LaCuS2 (space group Pnma) | r2SCAN meta-GGA | electric field gradient Vzz at La: 3.06 ×10²¹ V/m² | lanthanum electric field gradient (EFG) asymmetry parameter: 0.32 | magnitude of the La quadrupole coupling constant: 15.2 MHz | highest La NQR frequency: 3.23 MHz | electric field gradient Vzz at Cu: -2.89 ×10²¹ V/m² | copper electric field gradient (EFG) asymmetry parameter: 0.00
TaNbRuRh (space group I-4m2) | r2SCAN meta-GGA | electric field gradient Vzz at Ta: -0.74 ×10²¹ V/m² | tantalum electric field gradient (EFG) asymmetry parameter: 0.00 | magnitude of the Ta quadrupole coupling constant: 56.8 MHz | highest Ta NQR frequency: 12.2 MHz | electric field gradient Vzz at Nb: 0.67 ×10²¹ V/m² | niobium electric field gradient (EFG) asymmetry parameter: 0.00
V2ZnAl (space group P4/mmm, tetragonal) | r2SCAN meta-GGA | electric field gradient Vzz at V: -0.20 ×10²¹ V/m² | vanadium electric field gradient (EFG) asymmetry parameter: 0.52 | magnitude of the V quadrupole coupling constant: 0.256 MHz | highest V NQR frequency: 0.053 MHz | electric field gradient Vzz at Zn: -5.78 ×10²¹ V/m² | zinc electric field gradient (EFG) asymmetry parameter: 0.00
Tl2CdBr8 (space group C2/m, monoclinic) | r2SCAN+rVV10 | electric field gradient Vzz at Tl: -15.6 ×10²¹ V/m² | thallium electric field gradient (EFG) asymmetry parameter: 0.87 | electric field gradient Vzz at Cd: 2.61 ×10²¹ V/m² | cadmium electric field gradient (EFG) asymmetry parameter: 0.25
V6RhSn (space group Pm-3, cubic) | r2SCAN meta-GGA | electric field gradient Vzz at V: 2.15 ×10²¹ V/m² | vanadium electric field gradient (EFG) asymmetry parameter: 0.94 | magnitude of the V quadrupole coupling constant: 2.70 MHz | highest V NQR frequency: 0.524 MHz | electric field gradient Vzz at Rh: -0.02 ×10²¹ V/m² | electric field gradient Vzz at Sn: 0.32 ×10²¹ V/m²
Pt3Ga2S2 (space group R-3m, rhombohedral) | r2SCAN meta-GGA | electric field gradient Vzz at S: 1.16 ×10²¹ V/m² | sulfur electric field gradient (EFG) asymmetry parameter: 0.00 | magnitude of the S quadrupole coupling constant: 1.95 MHz | highest S NQR frequency: 0.973 MHz
FrCeCuS3 (space group Cmcm) | r2SCAN+rVV10 | electric field gradient Vzz at Fr: 17.4 ×10²¹ V/m² | francium electric field gradient (EFG) asymmetry parameter: 0.86 | electric field gradient Vzz at Ce: 6.57 ×10²¹ V/m² | cerium electric field gradient (EFG) asymmetry parameter: 0.48 | electric field gradient Vzz at Cu: 0.50 ×10²¹ V/m² | copper electric field gradient (EFG) asymmetry parameter: 0.90
Mg3Pd2Ga7 (space group R-3m) | r2SCAN meta-GGA | electric field gradient Vzz at Pd: 1.33 ×10²¹ V/m² | palladium electric field gradient (EFG) asymmetry parameter: 0.00 | magnitude of the Pd quadrupole coupling constant: 21.3 MHz | highest Pd NQR frequency: 6.38 MHz
HfTi2NiCu2Al3 (space group Amm2, orthorhombic) | r2SCAN meta-GGA | electric field gradient Vzz at Hf: -13.4 ×10²¹ V/m² | hafnium electric field gradient (EFG) asymmetry parameter: 0.82 | magnitude of the Hf quadrupole coupling constant: 1091 MHz | highest Hf NQR frequency: 217 MHz | electric field gradient Vzz at Ti: -3.16 ×10²¹ V/m² | titanium electric field gradient (EFG) asymmetry parameter: 0.60
Mg2AgSn (space group P4/mmm, tetragonal) | r2SCAN meta-GGA | electric field gradient Vzz at Mg: 0.30 ×10²¹ V/m² | magnesium electric field gradient (EFG) asymmetry parameter: 0.00 | magnitude of the Mg quadrupole coupling constant: 1.44 MHz | highest Mg NQR frequency: 0.433 MHz | electric field gradient Vzz at Ag: 4.02 ×10²¹ V/m² | silver electric field gradient (EFG) asymmetry parameter: 0.00
KMgAlH6 (space group P312, trigonal) | r2SCAN meta-GGA | electric field gradient Vzz at H: -0.52 ×10²¹ V/m² | hydrogen electric field gradient (EFG) asymmetry parameter: 0.96 | magnitude of the H quadrupole coupling constant: 0.036 MHz | highest H NQR frequency: 0.036 MHz
CaMg2Al6O12 (space group P-6, hexagonal) | r2SCAN meta-GGA | electric field gradient Vzz at Ca: 9.38 ×10²¹ V/m² | calcium electric field gradient (EFG) asymmetry parameter: 0.00 | magnitude of the Ca quadrupole coupling constant: 9.26 MHz | highest Ca NQR frequency: 1.98 MHz
CrB-type NdGa | r2SCAN meta-GGA | electric field gradient Vzz at Ga: -2.74 ×10²¹ V/m² | gallium electric field gradient (EFG) asymmetry parameter: 0.89 | magnitude of the Ga quadrupole coupling constant: 11.3 MHz | highest Ga NQR frequency: 6.36 MHz
La3SbP (space group Pnma, orthorhombic) | r2SCAN+rVV10 | electric field gradient Vzz at Sb: -5.80 ×10²¹ V/m² | antimony electric field gradient (EFG) asymmetry parameter: 0.39 | magnitude of the Sb quadrupole coupling constant: 76.2 MHz | highest Sb NQR frequency: 22.2 MHz | electric field gradient Vzz at P: 1.78 ×10²¹ V/m² | phosphorus electric field gradient (EFG) asymmetry parameter: 0.56
Y6AuSe2S3 (space group C2/m, monoclinic) | r2SCAN meta-GGA | electric field gradient Vzz at Se: 2.73 ×10²¹ V/m² | selenium electric field gradient (EFG) asymmetry parameter: 0.03
ScMg5 (space group Cmmm, orthorhombic) | r2SCAN meta-GGA | electric field gradient Vzz at Sc: -1.76 ×10²¹ V/m² | scandium electric field gradient (EFG) asymmetry parameter: 0.12 | magnitude of the Sc quadrupole coupling constant: 9.37 MHz | highest Sc NQR frequency: 2.00 MHz
KZn4P3 (space group R-3m, rhombohedral) | r2SCAN meta-GGA | electric field gradient Vzz at K: -2.19 ×10²¹ V/m² | potassium electric field gradient (EFG) asymmetry parameter: 0.00 | magnitude of the K quadrupole coupling constant: 3.19 MHz | highest K NQR frequency: 1.59 MHz
RbNb2PS10 (space group Pc, monoclinic) | r2SCAN meta-GGA | electric field gradient Vzz at Rb: 3.16 ×10²¹ V/m² | rubidium electric field gradient (EFG) asymmetry parameter: 0.64 | magnitude of the Rb quadrupole coupling constant: 10.2 MHz | highest Rb NQR frequency: 5.45 MHz | electric field gradient Vzz at P: -2.74 ×10²¹ V/m² | phosphorus electric field gradient (EFG) asymmetry parameter: 0.81
SrPd2ZnAl (space group I-4m2) | r2SCAN meta-GGA | electric field gradient Vzz at Sr: 4.07 ×10²¹ V/m² | strontium electric field gradient (EFG) asymmetry parameter: 0.00 | magnitude of the Sr quadrupole coupling constant: 30.0 MHz | highest Sr NQR frequency: 5.01 MHz | electric field gradient Vzz at Pd: -4.63 ×10²¹ V/m² | palladium electric field gradient (EFG) asymmetry parameter: 0.04
TiCuZnGa (space group Pmmm, orthorhombic) | r2SCAN meta-GGA | electric field gradient Vzz at Ga: 8.29 ×10²¹ V/m² | gallium electric field gradient (EFG) asymmetry parameter: 0.01 | magnitude of the Ga quadrupole coupling constant: 34.3 MHz | highest Ga NQR frequency: 17.1 MHz
Y3Ru2Ga (space group P4/mmm) | r2SCAN meta-GGA | electric field gradient Vzz at Ru: 1.63 ×10²¹ V/m² | ruthenium electric field gradient (EFG) asymmetry parameter: 0.00 | magnitude of the Ru quadrupole coupling constant: 18.1 MHz | highest Ru NQR frequency: 5.43 MHz | electric field gradient Vzz at Ga: -0.79 ×10²¹ V/m² | gallium electric field gradient (EFG) asymmetry parameter: 0.00
Ag2Cu3F8 (space group P-1) | r2SCAN+U | electric field gradient Vzz at Ag: 3.31 ×10²¹ V/m² | silver electric field gradient (EFG) asymmetry parameter: 0.69
Ta3InB2 (space group P6_3/mmc, hexagonal) | r2SCAN meta-GGA | electric field gradient Vzz at In: -20.2 ×10²¹ V/m² | indium electric field gradient (EFG) asymmetry parameter: 0.00 | magnitude of the In quadrupole coupling constant: 377 MHz | highest In NQR frequency: 62.8 MHz | electric field gradient Vzz at B: 0.27 ×10²¹ V/m² | boron electric field gradient (EFG) asymmetry parameter: 0.00
Cs8ZrMo6O24 (space group C2/m, monoclinic) | r2SCAN meta-GGA | electric field gradient Vzz at Zr: -3.33 ×10²¹ V/m² | zirconium electric field gradient (EFG) asymmetry parameter: 0.75 | magnitude of the Zr quadrupole coupling constant: 14.2 MHz | highest Zr NQR frequency: 3.91 MHz